Computed values

We ran r2SCAN on TmZn12 (space group I4/mmm) and found that its ΔEf is -0.20 eV per atom. When monoclinic CrLiKCl6 (space group C2) is calculated with r2SCAN+U+rVV10, the ΔEf is -1.50 eV per atom.